Computed values

graphite (C) (space group P63/mmc), -0.8% biaxial strain in the (0001) plane; rev-vdW-DF2; min. optical phonon freq. at Γ (imag. as negative): 47.23 cm-1
vacancy-ordered double perovskite Cs2SnCl6, biaxial ε∥ = -2%, (110) plane; PET-OMAD-S (machine-learned potential); energy relative to the unstrained structure: 1.878 meV per atom; average in-plane stress (tensile positive): -0.488 GPa
Zr3Se2S4 (space group P-1); WC (remark: doubtful: it includes the strain energy of another functional's geometry); enthalpy of formation: -1.64 eV per atom
ScCrH2 (space group Pmmm), +1% uniaxial strain along [001]; MACE-MPA-0 (machine-learned potential); min. optical phonon freq. at Γ (imag. as negative): 141.2 cm-1
WMo3Se2Te6 (space group P3m1), +2.4% biaxial strain in the (0001) plane; rVV10; energy relative to the unstrained structure: 13.14 meV per atom; average in-plane stress (tensile positive): 3.313 GPa
L10 NiFe, at 10 gigapascals; PW91; theoretical E_gap: 0.00 eV
AuTlSe2 (space group I-4m2); DFT (r2SCAN); density of states within about 0.2 eV of the Fermi energy: 0.732 states/eV per atom; Fermi velocity averaged over the Fermi surface: 3.959 10⁵ m/s
Li2CdSiO4 (space group C2221), +0.5% uniaxial strain along [001]; DFT-PBE; theoretical smallest direct gap: 2.909 eV
NiTi2 (space group Fm-3m); DFT-PBE; density of states within about 0.2 eV of the Fermi energy: 1.839 states/eV per atom; Fermi velocity averaged over the Fermi surface: 2.061 10⁵ m/s
GaAlAsSb (space group P3m1), at 1 gigapascals; DFT-PBEsol; unit cell dimension a: 4.136 angstrom; lattice parameter c: 6.826 angstrom; volumetric mass density: 4.817 g/cm^3; ⟨dNN⟩: 2.496 angstrom; d_min(As–first shell): 2.453 angstrom; longest As–neighbour distance in the first coordination sphere: 2.498 angstrom
TiSi (space group Cmmm), +3.38% shear, axes [010] and [001]; DFT-PBEsol (remark: without LO-TO splitting); highest Γ-point phonon frequency: 366 cm-1
ordered AlAs0.5P0.5 (space group P-4m2), under uniaxial strain of +1.5% in the [001] direction; PBE+D3(BJ) (remark: without LO-TO splitting); highest Γ-point phonon frequency: 417 cm-1
L1₁-ordered PtCu; DFT-PBEsol; in-plane ρλ product: 6.619 10⁻¹⁶ Ω m²; (ρλ)_c: 14.82 10⁻¹⁶ Ω m²
Na2FeO3 (space group Cmc21), under biaxial strain of +1% in the (001) plane, other dimensions fixed; LDA+U; net spin moment: 0.00 μB/atom
Sr2NbSnO6 (space group P4/mmm); PW91; c33: 240.5 GPa; c44: 56.51 GPa; ν (Hill average): 0.234; longitudinal sound speed in the polycrystalline material: 6.110 km s⁻¹; aggregate shear-wave velocity VS: 3.601 km s⁻¹; θD from the mean sound velocity: 491.1 K
Sr2CaF6 (space group Immm), +1.2% biaxial strain in the (001) plane; DFT-PBEsol; unit cell dimension a: 4.046 angstrom; b-axis lattice constant: 5.725 angstrom; lattice parameter c: 11.83 angstrom; volumetric mass density: 3.991 g/cm^3; ⟨dNN⟩: 2.404 angstrom; d_min(F–first shell): 2.366 angstrom
Au2AlPbO4 (space group P-6m2), biaxial ε∥ = +1%, (0001) plane; DFT-PBE; theoretical E_gap: 0.00 eV
Mn6InSb (space group P-6m2), FM; PW91; theoretical E_gap: 0.00 eV
Cs4BiNbCl12 (space group R-3m); DFT (r2SCAN); directional harmonic mean hole mass ⟨1/mh*⟩⁻¹: 2.890 m_0
ZrTaC2 (space group P3m1); PW91 (remark: doubtful: it includes the strain energy of another functional's geometry); enthalpy of formation: -0.83 eV per atom
AlB3N4 (space group P-6m2), at 4 gigapascals; hybrid DFT (HSE06); theoretical smallest direct gap: 3.405 eV
SnGeO4 (space group Cmmm), -3% biaxial strain in the (010) plane; CHGNet 0.3.0 (machine-learned potential); energy relative to the unstrained structure: 33.50 meV per atom; average in-plane stress (tensile positive): -17.35 GPa
CuZnSe2 (space group R3m), +2% biaxial strain in the (0001) plane; LAK; theoretical E_gap: 0.00 eV
CoFe (space group Cmmm); AM05 (remark: doubtful: it includes the strain energy of another functional's geometry); energy difference ΔE with respect to the Pmm2 phase: -2.00 meV per atom